* α-cristobalite SiO$_2$(101) (4.9 single silanols/nm²), ordered monolayer of the aminosilane C10H16F9NSi (O-H* + R-SiMe2(NMe2) → O-SiMe2R* + HNMe2, R = 1H,1H,2H,2H-perfluorohexyl), surface density 2.45 molecules per nm², 2 in each cell: optB88-vdW on rev-vdW-DF2 geometries (remark: not checked against measurements) reaction energy per molecule (from the uncoated surface and the gas, negative if favourable) -1.48 eV
* the reaction RuCp2* + O* → Ru(cyclo[CCHCHCHCH])(Cp)* + OH* on Ru(0001) precovered with 10.1 O per nm², 1.59 nm² cell: rev-vdW-DF2 C-H distance in the transition state (breaking bond) 1.34 Å, H-O distance in the transition state (forming bond) 1.38 Å, magnitude of the transition state's imaginary frequency (rigid slab) 1298 cm-1, net Bader charge on the adsorbate in the transition state 0.02 e, zero-point correction to the forward barrier -0.16 eV
* the gas-phase ion-pair formation e⁻ + Sb(OEt)3 → Sb(OEt)2⁻ + OEt⁺ (rearranged) + e⁻: PBE0-D3(BJ)//ωB97X-D3(BJ) (remark: not checked against measurements) thermochemical threshold energy at 0 K 8.26 eV
* reaction Mo(EtCp)* + O* → Mo* + cyclo[C(CH2CH3)(O)CHCHCHCH]* on Mo(110): rev-vdW-DF2 (remark: this method puts whole depositions too far uphill) reaction energy (each species adsorbed separately) 1.54 eV
* one Li atom on a free-standing trigonal-prismatic (1H) WS$_2$ monolayer missing two adjacent S atoms from its upper face, adsorbed from below: r²SCAN+rVV10 (remark: this method missed its lab check) height above the sheet's mid-plane -3.07 Å
* amorphous In-Ga-Zn oxide (In:Ga:Zn = 1:3:6), In atom (with a share of the trapped electrons; neighbours O at 2.12, 2.19, 2.27 and 2.44 Å; nearest metal Zn at 3.04 Å; 2.59 Å from the defect) at interstitial H (charge -1; as a hydroxyl; nearest metals Zn at 2.5 Å, Ga at 2.5 Å, In at 2.6 Å, Zn at 2.6 Å and Zn at 2.9 Å): LAK on r²SCAN geometries (remark: such values missed their lab check, which had only other elements; a learned potential made the glass; metals trap two of the electrons, and in HSE06 such forms are almost never as stable as charge +1; includes a lasting rearrangement of the glass) quadrupole coupling C_Q of ¹¹⁵In -200 MHz, field-gradient asymmetry η 0.41
* gaseous ZrCl3(NC4H8)⁺, doublet, cation of: trichloro(pyrrolidino)zirconium: ωB97X-D3(BJ) zero-point energy 3.319 eV
* amorphous InGaZnO$_4$, O atom (bonded to 2 In and 1 Ga; 3.31 Å from the defect) at an O vacancy holding one H (charge +1; as H on metal; the missing O was bonded to 2 Ga and 1 Zn; nearest metals Ga at 1.8 Å, Zn at 2.0 Å, Ga at 2.8 Å, In at 2.9 Å and In at 3.4 Å): r²SCAN (remark: such values missed their lab check; a learned potential made the glass; includes a lasting rearrangement of the glass) quadrupole coupling C_Q of ¹⁷O 6.09 MHz, field-gradient asymmetry η 0.16
* amorphous InGaZnO_x (In/Ga/Zn molar ratio 3/1/1), O atom (bonded to 3 In and 1 Zn at 1.92 to 2.44 Å), no defects, quench #1: r²SCAN with semicore states (remark: such values missed their lab check; a learned potential made the glass) quadrupole coupling C_Q of ¹⁷O 2.98 MHz
* amorphous InGaZnO_x (In/Ga/Zn molar ratio 10/1/1), In atom (neighbours O at 2.12, 2.13, 2.15, 2.18, 2.29 and 2.31 Å; nearest metal In at 3.11 Å; 2.67 Å from the defect) at interstitial H (charge +1; as a hydroxyl; nearest metals In at 2.6 Å, In at 2.7 Å, In at 2.8 Å, Ga at 3.0 Å and In at 3.2 Å): r²SCAN (remark: such values missed their lab check, which had only other elements; a learned potential made the glass) quadrupole coupling C_Q of ¹¹⁵In -73 MHz, field-gradient asymmetry η 0.74
* CH$_2$CHCH$_2$(ads) → CH$_2$CHCH(ads) + H(ads) on IrAl(110) with mixed Al/Ir termination: harmonic transition-state theory on optB88-vdW//rev-vdW-DF2 (remark: the same calculation in rev-vdW-DF2 missed its lab check on barriers) log10 of the forward rate constant in s⁻¹ (200 °C) 4.4, log10 of the forward rate constant in s⁻¹ (300 °C) 6.0, log10 of the forward rate constant in s⁻¹ (400 °C) 7.1, log10 of the backward rate constant in s⁻¹ (300 °C, per site at unit coverages) 6.6
* bare Cu(111), reaction [C8H17S]* + Ru(tmm)(CO)3 → [C8H17S]Ru(tmm)(CO)2* + CO (Ru(tmm)(CO)3 = tricarbonyl(trimethylenemethane)ruthenium) at a full inhibitor layer of 1-octanethiol (bound by OctSH → C8H17S* + ½ H2; 6.1 per nm²), less one molecule per cell,, 1.48 nm² cell, gas at 10 Pa: transition-state theory on r²SCAN+rVV10 (remark: not checked against measurements; a structure isn't fully relaxed; from a constrained structure, not a true saddle; other bonds change too; the final products' energy is unknown; with estimated vibrations) log10 of the net rate per site in s⁻¹, ignoring competing reactions (150 °C) -32.2, log10 of the net rate per site in s⁻¹, ignoring competing reactions (250 °C) -26.2, log10 of the net rate per site in s⁻¹, ignoring competing reactions (350 °C) -22.1
* clean anatase TiO$_2$(101), C atom (in C2H6N; bonded to 3 H and N; one of 2 alike) of the adsorbed product of the step SiMe3(NMe2) → SiMe3* + NMe2*, surface coverage 0.86 nm⁻²: r²SCAN on r²SCAN+rVV10 geometries (remark: the product may have lower forms) Bader charge of C (ground state) 0.38 e, Bader charge of C (with the core hole, counting its charge) -0.78 e, adsorbate's gain of Bader electrons with the core hole (which overstates the charge transfer) 0.26, range of the initial-state C 1s shifts over the like atoms (highest less lowest) 0.24 eV
* O vacancy with added F near the interface of amorphous HfO2 on monolayer WSe2, at a depth of 2.0 Å in amorphous HfO$_2$ from interface 1: r²SCAN+rVV10 (remark: one site in one model; shallow levels aren't counted; includes a wider rearrangement of the stack) stable charge across the gap of monolayer WSe2 1 e
* gas-phase dissociation iPr⁻ → CMe2 + H⁻, parent molecule: isopropyl radical: ωB97M-V//ωB97X-D3(BJ) (remark: not checked against measurements; a ground state's spin is unsure; more diffuse functions might bind the anion more; the ion is at best metastable) dissociation energy at 0 K 3.25 eV
* Ga in place of one Si atom 2.1 Å below the Ru/Si-terminated CsCl-type RuSi(110) surface: RPBE on rescaled rev-vdW-DF2 geometries (remark: the same calculation in rev-vdW-DF2 missed its lab check on pure metals) substitution energy (Ga taken from gaseous GaH3 minus 3/2 H2, Si returned to solid Si) -0.46 eV, segregation energy (from the like site 4.2 Å deep, negative if this site is favored) 0.15 eV